Task: estimate the optB88-vdW result for cubic La3LuN4 (#221) (remark: doubtful: it includes the strain energy of another functional's geometry).
Answer: ΔH_mix relative to LuN (Fm-3m) and LaN (Fm-3m) 134.4 meV/atom